{"formula": "intermetallic V2Rh4ZnGa", "sg": "P4/mmm", "xc": "PBE", "cell volume per atom [A^3/atom]": 14}
{"formula": "lithium cobalt fluoride (Li2CoF6)", "sg": "P42/mnm", "xc": "r²SCAN", "net spin moment [μB/atom]": 0.0}
{"formula": "manganese palladium fluoride (Mn3Pd2F10)", "sg": "P-421m", "xc": "r2SCAN+U", "formation energy per atom [eV per atom]": -2.3}
{"formula": "lithium magnesium tin selenide (Li2MgSnSe4)", "sg": "P2/m", "xc": "r2SCAN+rVV10", "formation energy per atom [eV per atom]": -1.1}
{"formula": "rubidium iron tungsten oxide (RbFeW2O8)", "sg": "P-3m1", "xc": "r²SCAN", "calculated bandgap [eV]": 2.2}
{"formula": "LiZnBO3", "sg": "Cc", "xc": "r²SCAN", "calculated minimum direct band gap [eV]": 4.53}
{"formula": "cesium silver sulfide (CsAg3S2)", "sg": "R-3m", "xc": "HSEsol", "calculated minimum direct band gap [eV]": 2.48, "crystallographic density Dx [g/cm^3]": 4.21, "formation energy ΔEcp relative to the most competing phases [meV/atom]": 28}
{"formula": "intermetallic NbIr", "sg": "Pnma", "xc": "r²SCAN", "formation energy per atom [eV per atom]": -0.6}